{"compound": "2H-GaAs", "system": "Rh at the Ga position (Rh_Ga), 1/24 substitution", "method": "vdW-DF3-opt1", "remark": "doubtful: it includes the strain energy of another functional's geometry", "substitutional energy [eV]": 1.71}
{"compound": "W3Si5C8", "space_group": "Cm", "system": "neutral Si-on-C antisite (site 4 of 8), 32-atom cell", "method": "optPBE-vdW", "mean density of states in a window of roughly ±0.4 eV centred on EF [states/eV per atom]": 0.229}
{"compound": "TiRuFeAl", "space_group": "F-43m", "system": "(110)-oriented surface, film thickness 6.3 Å", "method": "MACE-MPA-0 (machine-learned potential)", "surface energy γ [J/m^2]": 2.21}
{"compound": "NbGaF6", "space_group": "P312", "system": "neutral F vacancy, 24-atom cell", "method": "PBEsol", "average outward movement of the atoms coordinating the defect site [Å]": 0.300, "displacement d_max of the most displaced host atom [Å]": 1.022}
{"compound": "V₈Ir", "space_group": "I4/mmm", "system": "(100)-oriented surface, film thickness 17.8 Å", "method": "HSEsol", "computed energy gap [eV]": 0.00}
{"compound": "CdIn₂S₂Se₂", "space_group": "C2", "system": "Al at the In position (Al_In) (site 1 of 2), 1/10 substitution", "method": "HISS", "computed largest gap near EF [eV]": 2.622, "computed gap between the highest occupied and lowest unoccupied levels [eV]": 2.622, "observed": "undoped CdIn2S2Se2 (phase not stated): band gap = 1.95 eV (298 K)"}
{"compound": "Y₄Bi₃", "space_group": "I-43d", "system": "Sb at the Bi position (Sb_Bi), 1/12 substitution", "method": "PBEsol", "substitutional energy [eV]": -0.56}
{"compound": "Pb₇S₅Se₂", "space_group": "P-1", "method": "PBEsol", "remark": "doubtful: it relaxed to a cell whose proportions differ from the given one's by over 8%", "polycrystalline shear modulus in the Voigt-Reuss-Hill approximation [GPa]": 31.77, "Hill Young's modulus EH [GPa]": 80.58, "isotropic Poisson ratio (VRH)": 0.268, "isotropic aggregate VP [km/s]": 3.557, "transverse elastic wave velocity in the polycrystal [km/s]": 2.002}
{"compound": "Mg₂PdAu₈", "space_group": "C2/m", "system": "(110)-oriented surface, film thickness 7.8 Å", "method": "HSE06", "computed energy gap [eV]": 0.00}
{"compound": "Ti₄Ru₂NiPtBi₄", "space_group": "I-4", "method": "MACE-MPA-0 (machine-learned potential)", "formation energy from the elements [eV/atom]": -0.31}
{"compound": "Ba₂Sr₂Ca₃", "space_group": "R-3m", "system": "neutral antisite Sr on the Ca sublattice (Sr_Ca) (next to 2 Ba and 6 Sr), supercell of 28 atoms", "method": "r2SCAN+SOC", "mean density of states in a window of roughly ±0.4 eV centred on EF [states/eV per atom]": 1.384}
{"compound": "ScZrSnC", "space_group": "P-3m1", "system": "neutral Sn vacancy defect (Vac_Sn), 32 atoms per supercell, pure elements as reference", "method": "r2SCAN+SOC", "remark": "doubtful: it includes the strain energy of another functional's geometry", "formation energy [eV]": 2.05}